We ran PBEsol on P substituting for Sn (next to 3 Ge and 1 Si) in Sn2Ge7Si7 in Pm (1 in 4) and found that its substitution energy is 0.01 eV.
We ran PBEsol on MoRu7 in P-6m2 and found that its B0 is 335 GPa.